Calculated properties

As2Ba2Hg (Cmc2_1) by MACE-MPA-0 (machine-learned potential) => formation enthalpy -0.86 eV per atom
(11-20)-oriented Co3Ni2Rh surface (P3m1), 3.8 Å thick layer by vdW-DF-C09 (remark: doubtful: it includes the strain energy of another functional's geometry) => surface energy 3.24 J/m²